First-principles data

Compound  Space group  Method  Hole conductivity effective mass (directional harmonic mean) [m₀]  ω<sub>max</sub>(Γ) of the simulation cell [cm-1]
Cd<sub>2</sub>TeSe  P-4m2, no. 115  DFT-LDA  0.105  181.2